Relaxed structures from a DFT study of interstitial C at the 1/2⟨110⟩ edge dislocation in Ag (Fm-3m)

They can include metastable forms and reference structures, such as a clean host or a free molecule. Learned potentials proposed many of the starting structures, and made any amorphous part.

The defect in the dipole's cell (Ag744C), relaxed in PBEsol with the first 494 atoms held:
745
Lattice="44.7243 0 0 0.0742 28.0606 2.4825 0 0 9.93" pbc="T T T"
Ag 2.851 1.278 0.74
Ag 17.828 1.309 0.727
Ag 5.831 1.37 0.713
Ag 8.823 1.406 0.7
Ag 11.834 1.407 0.698
Ag 14.84 1.382 0.706
Ag 21.371 8.113 0.733
Ag 41.619 1.02 0.801
Ag 44.594 1.149 0.772
Ag 2.205 8.219 0.763
Ag 18.615 8.267 0.823
Ag 4.942 8.344 0.886
Ag 15.89 8.344 0.969
Ag 7.666 8.354 1.034
Ag 10.408 8.318 1.119
Ag 13.159 8.323 1.093
Ag 7.291 3.689 1.427
Ag 10.323 3.689 1.405
Ag 13.361 3.683 1.412
Ag 16.388 3.652 1.448
Ag 1.283 3.509 1.516
Ag 19.396 3.549 1.497
Ag 4.277 3.631 1.471
Ag 28.517 10.221 1.529
Ag 31.339 10.193 1.513
Ag 34.165 10.188 1.512
Ag 36.99 10.206 1.524
Ag 39.812 10.262 1.542
Ag 40.073 3.27 1.574
Ag 43.03 3.377 1.551
Ag 25.702 10.288 1.553
Ag 22.903 10.407 1.585
Ag 42.62 10.367 1.566
Ag 0.684 10.513 1.605
Ag 20.121 10.562 1.635
Ag 39.712 17.345 1.584
Ag 3.462 10.659 1.667
Ag 6.243 10.733 1.748
Ag 17.342 10.686 1.708
Ag 42.49 17.479 1.653
Ag 0.55 17.631 1.697
Ag 3.353 17.748 1.724
Ag 20.268 17.665 1.696
Ag 6.171 17.817 1.743
Ag 14.646 17.824 1.748
Ag 17.464 17.769 1.726
Ag 9.02 10.729 1.817
Ag 11.79 10.718 1.832
Ag 14.562 10.723 1.789
Ag 8.997 17.844 1.758
Ag 11.822 17.844 1.761
Ag 8.808 5.973 2.09
Ag 11.844 5.965 2.076
Ag 14.892 5.957 2.115
Ag 17.975 5.896 2.209
Ag 5.738 5.956 2.161
Ag 41.464 5.625 2.344
Ag 44.409 5.737 2.311
Ag 21.005 5.773 2.288
Ag 2.676 5.865 2.253
Ag 32.761 12.556 2.338
Ag 38.542 5.545 2.361
Ag 27.154 12.611 2.386
Ag 29.958 12.569 2.353
Ag 35.565 12.558 2.35
Ag 38.371 12.588 2.378
Ag 24.356 12.707 2.422
Ag 41.173 12.672 2.41
Ag 43.964 12.809 2.443
Ag 7.437 27.154 2.445
Ag 10.408 27.176 2.444
Ag 13.383 27.163 2.445
Ag 21.567 12.853 2.458
Ag 2.026 12.96 2.481
Ag 18.78 12.996 2.5
Ag 4.818 13.067 2.527
Ag 40.976 19.775 2.482
Ag 43.249 26.849 2.509
Ag 1.503 26.981 2.479
Ag 4.472 27.089 2.455
Ag 16.354 27.112 2.452
Ag 7.614 13.105 2.576
Ag 10.404 13.104 2.605
Ag 13.193 13.098 2.594
Ag 15.985 13.076 2.55
Ag 43.745 19.926 2.555
Ag 1.839 20.052 2.575
Ag 4.688 20.14 2.578
Ag 18.983 20.08 2.573
Ag 7.549 20.188 2.581
Ag 10.413 20.203 2.584
Ag 13.275 20.193 2.583
Ag 16.134 20.155 2.579
Ag 1.36 1.215 3.238
Ag 4.34 1.331 3.207
Ag 7.325 1.394 3.187
Ag 10.328 1.41 3.181
Ag 13.339 1.399 3.183
Ag 16.335 1.353 3.197
Ag 37.033 7.854 3.174
Ag 39.893 7.911 3.177
Ag 22.768 8.042 3.195
Ag 42.737 8.008 3.181
Ag 0.821 8.142 3.21
Ag 36.953 14.933 3.188
Ag 39.749 14.986 3.238
Ag 43.105 1.082 3.269
Ag 19.987 8.192 3.252
Ag 3.578 8.291 3.299
Ag 22.998 15.146 3.287
Ag 42.539 15.107 3.282
Ag 0.601 15.26 3.319
Ag 20.211 15.298 3.324
Ag 17.251 8.322 3.375
Ag 6.304 8.363 3.445
Ag 3.395 15.386 3.351
Ag 17.415 15.407 3.36
Ag 6.198 15.457 3.383
Ag 9.004 15.478 3.409
Ag 11.808 15.476 3.415
Ag 14.612 15.46 3.395
Ag 0.195 22.325 3.434
Ag 3.134 22.431 3.405
Ag 6.052 22.502 3.391
Ag 8.961 22.537 3.387
Ag 11.866 22.54 3.388
Ag 14.774 22.515 3.392
Ag 17.692 22.455 3.404
Ag 14.527 8.338 3.522
Ag 41.941 22.197 3.485
Ag 9.034 8.334 3.572
Ag 11.785 8.315 3.603
Ag 5.781 3.67 3.93
Ag 8.806 3.692 3.894
Ag 11.843 3.686 3.887
Ag 14.876 3.675 3.91
Ag 41.549 3.32 4.047
Ag 44.516 3.442 4.017
Ag 2.778 3.575 3.977
Ag 17.894 3.609 3.955
Ag 27.108 10.249 4.022
Ag 29.928 10.204 4.002
Ag 32.752 10.188 3.993
Ag 35.578 10.193 3.999
Ag 38.402 10.228 4.015
Ag 24.3 10.341 4.05
Ag 41.218 10.309 4.035
Ag 38.321 17.31 4.025
Ag 44.016 10.436 4.065
Ag 21.511 10.482 4.09
Ag 2.073 10.59 4.115
Ag 41.101 17.405 4.104
Ag 18.733 10.634 4.151
Ag 4.852 10.708 4.189
Ag 15.952 10.715 4.233
Ag 43.88 17.557 4.16
Ag 1.949 17.695 4.195
Ag 18.868 17.723 4.195
Ag 4.76 17.789 4.216
Ag 7.584 17.835 4.234
Ag 10.41 17.846 4.244
Ag 13.234 17.837 4.239
Ag 16.056 17.802 4.22
Ag 43.327 24.556 4.23
Ag 1.575 24.684 4.197
Ag 4.529 24.784 4.176
Ag 7.472 24.844 4.168
Ag 16.298 24.805 4.175
Ag 10.412 24.866 4.168
Ag 13.353 24.854 4.169
Ag 7.633 10.738 4.27
Ag 10.406 10.721 4.314
Ag 13.175 10.72 4.3
Ag 16.433 5.937 4.64
Ag 7.278 5.972 4.6
Ag 10.327 5.968 4.559
Ag 13.363 5.963 4.571
Ag 19.499 5.839 4.736
Ag 4.199 5.92 4.693
Ag 40.001 5.581 4.837
Ag 42.932 5.678 4.812
Ag 1.173 5.801 4.769
Ag 31.359 12.56 4.825
Ag 34.163 12.555 4.823
Ag 36.968 12.568 4.845
Ag 28.556 12.584 4.85
Ag 39.773 12.623 4.877
Ag 25.754 12.651 4.886
Ag 42.57 12.736 4.909
Ag 22.96 12.776 4.922
Ag 0.633 12.886 4.944
Ag 2.988 27.04 4.948
Ag 5.954 27.127 4.931
Ag 14.869 27.143 4.93
Ag 17.839 27.069 4.942
Ag 8.922 27.17 4.926
Ag 11.896 27.174 4.927
Ag 20.174 12.93 4.96
Ag 3.421 13.022 4.986
Ag 17.383 13.045 5.007
Ag 6.216 13.094 5.035
Ag 42.354 19.851 5.01
Ag 41.759 26.784 5.008
Ag 44.739 26.916 4.976
Ag 9.01 13.107 5.078
Ag 11.798 13.101 5.087
Ag 14.588 13.092 5.058
Ag 0.425 19.994 5.052
Ag 3.261 20.101 5.06
Ag 17.561 20.123 5.059
Ag 6.118 20.168 5.062
Ag 8.981 20.199 5.065
Ag 11.844 20.201 5.067
Ag 14.705 20.178 5.064
Ag 35.556 14.927 5.65
Ag 44.594 1.149 5.736
Ag 2.851 1.278 5.705
Ag 17.828 1.309 5.692
Ag 5.831 1.37 5.678
Ag 8.823 1.406 5.665
Ag 11.834 1.407 5.663
Ag 14.84 1.382 5.671
Ag 35.602 7.84 5.655
Ag 38.464 7.878 5.658
Ag 24.177 7.982 5.667
Ag 41.318 7.954 5.66
Ag 21.371 8.113 5.698
Ag 44.147 8.07 5.673
Ag 2.206 8.219 5.728
Ag 38.352 14.95 5.695
Ag 41.145 15.039 5.744
Ag 24.391 15.073 5.749
Ag 41.619 1.02 5.766
Ag 18.615 8.267 5.788
Ag 21.605 15.224 5.789
Ag 43.932 15.184 5.784
Ag 1.997 15.329 5.818
Ag 4.796 15.429 5.849
Ag 18.814 15.36 5.824
Ag 4.942 8.344 5.851
Ag 15.89 8.344 5.934
Ag 16.013 15.44 5.86
Ag 7.601 15.472 5.88
Ag 10.407 15.479 5.898
Ag 13.21 15.471 5.89
Ag 43.437 22.262 5.939
Ag 1.668 22.382 5.9
Ag 4.594 22.471 5.879
Ag 7.507 22.523 5.871
Ag 10.414 22.542 5.87
Ag 13.32 22.531 5.872
Ag 16.231 22.489 5.879
Ag 7.666 8.354 5.999
Ag 10.408 8.318 6.084
Ag 13.159 8.323 6.058
Ag 4.277 3.631 6.436
Ag 7.291 3.689 6.392
Ag 10.324 3.689 6.37
Ag 13.361 3.683 6.378
Ag 16.388 3.652 6.413
Ag 40.073 3.27 6.54
Ag 43.03 3.377 6.516
Ag 1.283 3.509 6.481
Ag 19.396 3.549 6.462
Ag 28.517 10.221 6.494
Ag 31.34 10.193 6.478
Ag 34.165 10.188 6.477
Ag 36.99 10.206 6.489
Ag 25.702 10.289 6.518
Ag 39.812 10.262 6.507
Ag 42.62 10.367 6.531
Ag 39.712 17.345 6.549
Ag 22.903 10.407 6.55
Ag 0.684 10.512 6.57
Ag 20.121 10.562 6.6
Ag 3.462 10.659 6.632
Ag 42.49 17.479 6.618
Ag 8.942 24.859 6.65
Ag 6.243 10.733 6.713
Ag 17.343 10.687 6.673
Ag 0.55 17.631 6.662
Ag 3.353 17.748 6.689
Ag 20.268 17.665 6.661
Ag 6.171 17.817 6.708
Ag 8.997 17.844 6.723
Ag 11.822 17.844 6.725
Ag 14.646 17.824 6.713
Ag 17.464 17.769 6.691
Ag 41.834 24.489 6.733
Ag 0.092 24.622 6.695
Ag 3.054 24.738 6.667
Ag 6.001 24.819 6.653
Ag 14.825 24.834 6.654
Ag 17.773 24.765 6.664
Ag 11.883 24.864 6.651
Ag 9.02 10.73 6.781
Ag 11.79 10.718 6.797
Ag 14.563 10.723 6.754
Ag 11.843 5.965 7.041
Ag 5.738 5.956 7.126
Ag 8.807 5.973 7.055
Ag 14.893 5.957 7.08
Ag 2.676 5.865 7.218
Ag 17.974 5.896 7.174
Ag 38.542 5.546 7.326
Ag 41.464 5.625 7.309
Ag 44.409 5.737 7.276
Ag 21.005 5.773 7.252
Ag 29.958 12.569 7.318
Ag 32.761 12.556 7.303
Ag 35.565 12.558 7.314
Ag 38.371 12.589 7.343
Ag 27.154 12.611 7.351
Ag 24.356 12.707 7.386
Ag 41.173 12.673 7.375
Ag 43.964 12.809 7.408
Ag 21.567 12.853 7.423
Ag 2.026 12.96 7.446
Ag 40.976 19.775 7.447
Ag 1.503 26.981 7.444
Ag 4.472 27.089 7.42
Ag 16.354 27.112 7.416
Ag 7.437 27.154 7.41
Ag 10.408 27.176 7.409
Ag 13.383 27.163 7.411
Ag 18.78 12.996 7.465
Ag 4.818 13.067 7.492
Ag 7.614 13.105 7.541
Ag 15.985 13.076 7.515
Ag 43.745 19.926 7.52
Ag 1.839 20.052 7.54
Ag 4.688 20.14 7.543
Ag 18.983 20.08 7.538
Ag 7.549 20.188 7.546
Ag 10.413 20.203 7.549
Ag 13.275 20.193 7.548
Ag 16.134 20.155 7.544
Ag 43.249 26.849 7.474
Ag 10.404 13.104 7.57
Ag 13.192 13.098 7.559
Ag 10.327 1.41 8.146
Ag 13.339 1.398 8.148
Ag 37.033 7.854 8.139
Ag 39.893 7.911 8.141
Ag 42.737 8.008 8.146
Ag 43.105 1.082 8.234
Ag 1.36 1.215 8.203
Ag 4.34 1.331 8.172
Ag 7.325 1.394 8.152
Ag 16.335 1.353 8.162
Ag 22.768 8.043 8.16
Ag 0.821 8.142 8.175
Ag 19.987 8.192 8.217
Ag 36.954 14.932 8.153
Ag 39.749 14.986 8.203
Ag 42.539 15.107 8.247
Ag 3.578 8.291 8.264
Ag 17.251 8.322 8.34
Ag 22.998 15.146 8.252
Ag 0.601 15.26 8.284
Ag 20.211 15.298 8.289
Ag 3.395 15.386 8.316
Ag 17.414 15.407 8.325
Ag 6.198 15.457 8.348
Ag 6.304 8.363 8.41
Ag 9.004 15.478 8.374
Ag 11.808 15.476 8.38
Ag 14.612 15.46 8.36
Ag 41.941 22.198 8.45
Ag 0.196 22.325 8.399
Ag 3.134 22.43 8.37
Ag 6.052 22.502 8.356
Ag 8.961 22.537 8.352
Ag 11.866 22.54 8.353
Ag 14.774 22.515 8.357
Ag 17.692 22.455 8.369
Ag 9.034 8.333 8.537
Ag 14.527 8.338 8.487
Ag 11.785 8.315 8.568
Ag 2.778 3.575 8.942
Ag 17.894 3.609 8.92
Ag 5.782 3.67 8.895
Ag 8.805 3.692 8.86
Ag 11.843 3.686 8.852
Ag 14.877 3.675 8.874
Ag 41.55 3.319 9.012
Ag 44.516 3.442 8.982
Ag 27.108 10.249 8.987
Ag 29.928 10.204 8.967
Ag 32.752 10.188 8.958
Ag 35.578 10.193 8.964
Ag 38.402 10.228 8.98
Ag 24.3 10.341 9.015
Ag 41.218 10.309 9
Ag 44.016 10.436 9.03
Ag 38.321 17.309 8.989
Ag 21.51 10.483 9.055
Ag 2.073 10.59 9.08
Ag 18.732 10.634 9.116
Ag 41.101 17.405 9.068
Ag 43.88 17.557 9.124
Ag 4.529 24.783 9.141
Ag 7.472 24.844 9.133
Ag 16.298 24.805 9.14
Ag 10.413 24.866 9.133
Ag 13.353 24.854 9.134
Ag 4.852 10.708 9.154
Ag 7.633 10.737 9.235
Ag 15.952 10.715 9.198
Ag 1.949 17.695 9.159
Ag 18.868 17.723 9.159
Ag 4.761 17.789 9.18
Ag 7.584 17.835 9.198
Ag 10.41 17.847 9.208
Ag 13.234 17.837 9.203
Ag 16.056 17.802 9.184
Ag 43.327 24.556 9.195
Ag 1.575 24.684 9.162
Ag 10.405 10.721 9.279
Ag 13.175 10.721 9.265
Ag 10.328 5.968 9.524
Ag 13.363 5.963 9.535
Ag 16.434 5.937 9.606
Ag 7.278 5.973 9.566
Ag 1.173 5.801 9.734
Ag 19.5 5.839 9.701
Ag 4.199 5.92 9.658
Ag 40.001 5.581 9.802
Ag 42.932 5.678 9.777
Ag 28.556 12.584 9.816
Ag 31.36 12.56 9.79
Ag 34.163 12.555 9.788
Ag 36.968 12.568 9.81
Ag 39.773 12.623 9.842
Ag 25.754 12.651 9.851
Ag 42.57 12.736 9.874
Ag 22.961 12.776 9.887
Ag 0.633 12.886 9.909
Ag 20.174 12.93 9.925
Ag 44.739 26.916 9.94
Ag 2.988 27.04 9.912
Ag 5.954 27.127 9.895
Ag 14.869 27.143 9.894
Ag 17.839 27.069 9.906
Ag 8.921 27.17 9.89
Ag 11.896 27.174 9.892
Ag 3.421 13.022 9.951
Ag 17.383 13.045 9.972
Ag 6.216 13.094 10
Ag 9.01 13.106 10.043
Ag 14.588 13.092 10.023
Ag 42.354 19.851 9.974
Ag 0.425 19.994 10.016
Ag 3.261 20.101 10.024
Ag 17.561 20.123 10.023
Ag 6.118 20.168 10.026
Ag 8.981 20.199 10.029
Ag 11.844 20.201 10.031
Ag 14.705 20.178 10.028
Ag 41.759 26.784 9.972
Ag 11.798 13.101 10.052
Ag 35.602 7.84 10.62
Ag 38.464 7.878 10.623
Ag 24.177 7.982 10.632
Ag 41.318 7.954 10.625
Ag 44.147 8.07 10.638
Ag 35.557 14.928 10.613
Ag 38.352 14.95 10.66
Ag 41.145 15.039 10.708
Ag 24.391 15.073 10.713
Ag 43.932 15.184 10.748
Ag 21.605 15.224 10.753
Ag 1.997 15.329 10.782
Ag 4.796 15.429 10.813
Ag 16.014 15.439 10.824
Ag 18.814 15.36 10.788
Ag 7.601 15.472 10.844
Ag 4.595 22.471 10.843
Ag 7.507 22.523 10.835
Ag 10.414 22.542 10.834
Ag 13.32 22.531 10.836
Ag 16.231 22.489 10.843
Ag 10.406 15.479 10.862
Ag 13.21 15.471 10.854
Ag 43.437 22.262 10.903
Ag 1.668 22.382 10.864
Ag 3.054 24.739 11.631
Ag 6.002 24.819 11.617
Ag 14.825 24.834 11.618
Ag 17.773 24.765 11.628
Ag 8.943 24.859 11.614
Ag 11.883 24.864 11.615
Ag 41.834 24.489 11.697
Ag 0.092 24.622 11.659
Ag 29.738 0.884 0.815
Ag 32.726 0.869 0.813
Ag 35.697 0.875 0.826
Ag 38.657 0.925 0.823
Ag 26.755 0.956 0.801
Ag 23.782 1.059 0.791
Ag 20.807 1.191 0.761
Ag 22.382 3.417 1.538
Ag 28.303 3.218 1.569
Ag 31.248 3.178 1.574
Ag 34.192 3.176 1.582
Ag 37.131 3.204 1.585
Ag 25.349 3.301 1.562
Ag 25.832 17.365 1.591
Ag 23.054 17.516 1.654
Ag 30.03 19.699 2.206
Ag 32.778 19.707 2.152
Ag 35.522 19.677 2.214
Ag 26.906 5.566 2.348
Ag 23.971 5.654 2.33
Ag 38.247 19.673 2.35
Ag 29.82 5.515 2.356
Ag 32.725 5.496 2.36
Ag 35.633 5.506 2.365
Ag 27.306 19.673 2.363
Ag 24.576 19.804 2.492
Ag 31.34 26.646 2.517
Ag 28.211 26.683 2.512
Ag 40.274 26.728 2.54
Ag 25.267 26.76 2.527
Ag 22.293 26.89 2.497
Ag 19.32 27.017 2.47
Ag 21.802 19.959 2.551
Ag 34.309 26.627 2.564
Ag 37.298 26.651 2.559
Ag 19.317 1.255 3.226
Ag 31.308 7.84 3.168
Ag 34.169 7.833 3.169
Ag 25.597 7.934 3.178
Ag 28.448 7.87 3.172
Ag 28.583 14.946 3.194
Ag 31.373 14.932 3.155
Ag 34.16 14.924 3.153
Ag 25.788 15.009 3.245
Ag 28.233 0.934 3.307
Ag 31.25 0.893 3.312
Ag 34.215 0.87 3.303
Ag 37.176 0.895 3.309
Ag 25.27 1.003 3.281
Ag 40.138 0.968 3.295
Ag 22.298 1.123 3.26
Ag 20.617 22.356 3.422
C 29.763 25.455 3.433
Ag 23.577 22.228 3.465
Ag 26.612 22.091 3.557
Ag 29.737 22.062 3.649
Ag 35.851 22.051 3.644
Ag 38.913 22.09 3.561
Ag 32.816 22.048 3.683
Ag 32.77 17.312 3.923
Ag 23.867 3.355 4.036
Ag 20.889 3.483 4.002
Ag 27.224 17.323 4.035
Ag 30.001 17.31 3.953
Ag 35.543 17.292 3.951
Ag 29.777 3.2 4.056
Ag 32.727 3.183 4.063
Ag 35.663 3.186 4.069
Ag 38.603 3.232 4.064
Ag 26.822 3.263 4.053
Ag 24.443 17.433 4.108
Ag 21.664 17.595 4.16
Ag 22.209 24.592 4.219
Ag 19.246 24.717 4.189
Ag 28.145 24.323 4.338
Ag 34.329 24.336 4.34
Ag 37.344 24.35 4.315
Ag 40.343 24.428 4.27
Ag 25.188 24.451 4.256
Ag 31.341 24.311 4.38
Ag 31.397 19.723 4.646
Ag 34.152 19.692 4.654
Ag 28.364 5.537 4.837
Ag 31.273 5.503 4.842
Ag 34.181 5.499 4.847
Ag 37.088 5.521 4.847
Ag 25.44 5.606 4.825
Ag 22.493 5.71 4.794
Ag 28.664 19.691 4.76
Ag 36.886 19.665 4.759
Ag 25.941 19.722 4.92
Ag 39.608 19.711 4.905
Ag 23.195 19.887 5.011
Ag 20.397 20.024 5.047
Ag 35.805 26.633 5.046
Ag 26.753 26.717 5.035
Ag 38.786 26.682 5.034
Ag 23.785 26.821 4.994
Ag 20.808 26.956 4.965
Ag 32.82 26.639 5.059
Ag 29.78 26.707 5.16
Ag 32.766 14.931 5.631
Ag 20.808 1.19 5.726
Ag 29.877 7.849 5.653
Ag 32.738 7.834 5.65
Ag 27.02 7.897 5.657
Ag 29.979 14.939 5.653
Ag 27.185 14.971 5.703
Ag 29.739 0.872 5.766
Ag 32.734 0.868 5.782
Ag 35.697 0.875 5.792
Ag 38.657 0.926 5.787
Ag 26.75 0.953 5.771
Ag 23.785 1.058 5.756
Ag 22.093 22.296 5.922
Ag 19.151 22.409 5.892
Ag 40.437 22.137 6
Ag 25.085 22.16 5.98
Ag 28.191 22.076 6.121
Ag 34.326 22.053 6.149
Ag 37.376 22.063 6.089
Ag 31.278 22.067 6.178
Ag 31.385 17.32 6.412
Ag 34.157 17.3 6.414
Ag 28.306 3.212 6.531
Ag 31.247 3.172 6.535
Ag 34.192 3.175 6.549
Ag 25.351 3.299 6.53
Ag 22.381 3.417 6.503
Ag 28.615 17.315 6.472
Ag 36.932 17.293 6.466
Ag 37.133 3.204 6.551
Ag 25.832 17.365 6.559
Ag 23.055 17.517 6.619
Ag 23.693 24.523 6.717
Ag 20.723 24.658 6.684
Ag 29.743 24.348 6.835
Ag 32.825 24.339 6.829
Ag 35.842 24.339 6.813
Ag 26.674 24.394 6.764
Ag 38.848 24.38 6.775
Ag 32.776 19.71 7.114
Ag 30.027 19.717 7.175
Ag 35.52 19.679 7.177
Ag 29.82 5.508 7.323
Ag 32.724 5.493 7.325
Ag 35.632 5.504 7.33
Ag 26.908 5.563 7.313
Ag 23.972 5.652 7.295
Ag 27.304 19.684 7.325
Ag 38.246 19.673 7.315
Ag 19.321 27.017 7.434
Ag 24.576 19.808 7.456
Ag 21.802 19.959 7.516
Ag 34.316 26.627 7.531
Ag 28.242 26.669 7.538
Ag 37.302 26.651 7.525
Ag 40.274 26.729 7.504
Ag 25.266 26.759 7.491
Ag 22.292 26.889 7.462
Ag 31.313 26.634 7.551
Ag 31.307 7.838 8.132
Ag 34.169 7.832 8.134
Ag 25.597 7.933 8.142
Ag 28.448 7.868 8.136
Ag 31.374 14.93 8.118
Ag 34.163 14.921 8.118
Ag 28.247 0.906 8.244
Ag 31.231 0.864 8.246
Ag 25.273 0.998 8.248
Ag 22.299 1.123 8.225
Ag 19.318 1.255 8.191
Ag 28.582 14.945 8.157
Ag 25.786 15.008 8.21
Ag 34.211 0.864 8.27
Ag 37.175 0.894 8.275
Ag 40.136 0.968 8.261
Ag 23.576 22.23 8.427
Ag 20.617 22.356 8.387
Ag 26.59 22.1 8.507
Ag 38.912 22.09 8.526
Ag 32.817 22.051 8.644
Ag 35.847 22.053 8.606
Ag 29.738 22.076 8.652
Ag 30.004 17.299 8.914
Ag 32.775 17.302 8.886
Ag 35.545 17.293 8.915
Ag 29.777 3.185 9.021
Ag 32.716 3.174 9.022
Ag 35.658 3.183 9.033
Ag 38.601 3.232 9.03
Ag 26.832 3.255 9.012
Ag 23.872 3.352 9.001
Ag 20.892 3.483 8.967
Ag 27.222 17.318 8.998
Ag 24.443 17.438 9.073
Ag 21.664 17.594 9.125
Ag 28.172 24.348 9.229
Ag 40.343 24.428 9.237
Ag 25.18 24.456 9.22
Ag 22.205 24.593 9.182
Ag 19.246 24.716 9.155
Ag 31.305 24.336 9.271
Ag 34.332 24.336 9.304
Ag 37.346 24.35 9.279
Ag 31.405 19.695 9.604
Ag 34.153 19.693 9.617
Ag 28.673 19.662 9.719
Ag 36.885 19.667 9.724
Ag 28.365 5.534 9.801
Ag 31.272 5.5 9.806
Ag 34.178 5.497 9.811
Ag 37.086 5.521 9.811
Ag 25.443 5.604 9.789
Ag 22.495 5.709 9.759
Ag 25.949 19.73 9.883
Ag 39.609 19.71 9.869
Ag 20.804 26.956 9.931
Ag 23.197 19.887 9.976
Ag 20.397 20.024 10.012
Ag 29.77 26.63 9.974
Ag 32.819 26.625 10.004
Ag 35.812 26.633 10.011
Ag 26.748 26.704 9.983
Ag 38.789 26.683 10
Ag 23.776 26.822 9.958
Ag 29.877 7.85 10.617
Ag 32.738 7.834 10.615
Ag 27.021 7.897 10.621
Ag 29.979 14.933 10.617
Ag 32.767 14.927 10.597
Ag 27.185 14.967 10.667
Ag 25.074 22.157 10.948
Ag 22.091 22.295 10.887
Ag 19.15 22.409 10.858
Ag 28.112 22.039 11.026
Ag 40.437 22.136 10.966
Ag 31.311 22.034 11.112
Ag 34.331 22.049 11.115
Ag 37.375 22.064 11.054
Ag 28.615 17.303 11.437
Ag 31.387 17.31 11.376
Ag 34.157 17.3 11.378
Ag 36.933 17.293 11.432
Ag 29.712 24.251 11.613
Ag 20.726 24.659 11.65
Ag 26.666 24.382 11.71
Ag 38.845 24.38 11.741
Ag 23.695 24.524 11.684
Ag 32.823 24.326 11.774
Ag 35.836 24.339 11.779
